Calculated properties

optPBE-vdW predicts that Sc₂Ga in I4/mmm has a density of states within about 0.2 eV of the Fermi level of 1.062 states/eV per atom and a mean Fermi velocity of 2.341 10⁵ m/s.
PBEsol+DMFT gives Cs₂MoOBr₅ in I4mm (under biaxial strain of +1.5% in the (001) plane) a theoretical band gap of 1.0 eV.